DFT results

Formula; Space group; Case; observed; Method; Remark; Result
cubic antiperovskite Ni3ZnN; -; -; -; DFT (PBE); without LO-TO splitting; highest phonon wavenumber at q = 0 (without LO–TO splitting) 578 cm^-1
Zr4SSe6Te; Pm; -; -; DFT-LDA; -; N(E) within ~0.4 eV of E_F 0.403 states/eV per atom
TaNbO5; P2_1/m, No. 11; +2.25% [100]/[010] shear strain; -; DFT (PBE); -; CBM effective mass 0.58 m_0
Ge3N4; I-43d, No. 220; -; -; PBE0; -; calculated min. direct gap 4.202 eV
ordered Sc0.5In0.5N; R-3m, No. 166; -; -; PET-MAD-S 1.6+D3(BJ) (machine-learned potential); without LO-TO splitting; highest phonon wavenumber at q = 0 (without LO–TO splitting) 617 cm^-1
cubic KNbO3; -; -; -; BLYP; doubtful: it includes the strain energy of another functional's geometry; total-energy difference E − E_P4mm 9.16 meV/atom
YMn3Hf3Ge6; P6mm; -; -; DFT (PBEsol); -; total magnetic moment per atom 0.4 μ_B/atom
GeSe2; P4_2/nmc, No. 137; -; -; PBE+D3(BJ); doubtful; length of lattice vector c 10.98 angstrom
sulvanite-type Cu3NbS4; -; -; -; GW (G₀W₀@PBE); -; calculated min. direct gap 2.866 eV
ordered Sc0.75In0.25N; Cmmm, No. 65; (001) plane strained biaxially by +2.4%; -; DFT (PBEsol); -; V/N 12 Å³ per atom
InCu3O2; R-3m; -; -; DFT (PBEsol); -; "length of lattice vector a 5.702 angstrom; length of lattice vector c 9.746 angstrom; D_calc 6.126 g cm⁻³; ⟨d_NN⟩ 1.936 angstrom"
Ag4OS; P-43m; -; -; MACE-MPA-0 (machine-learned potential); -; ΔH_f -0.2 eV per atom
ordered In0.5Ga0.5S; -; sheet; -; r2SCAN+SOC; doubtful; ionization energy 6.4 eV
Cu3N; P6_322, No. 182; -; Cu3N (Pm-3m): formation enthalpy 75 kJ/mol, or 0.194 eV/atom (298 K); r2SCAN meta-GGA; doubtful: it includes the strain energy of another functional's geometry; ΔH_f 0.4 eV per atom
Ni3In2PBr; R3m, No. 160; (0001) plane strained biaxially by -2%; -; WC; -; calculated band gap E_g 0.0 eV
HfTa2NbO8; Imm2, No. 44; (100) plane strained biaxially by +1.6%; -; MACE-MPA-0 (machine-learned potential); -; V/N 13 Å³ per atom